[r2SCAN+U+rVV10] Cl6Cs2CuFe (I4/mmm): largest atom-resolved magnetic moment = 3.91 μB, magnetisation μ0M = 0.00 T, energy change from FM to the most stable non-FM ordering = -80 meV per magnetic atom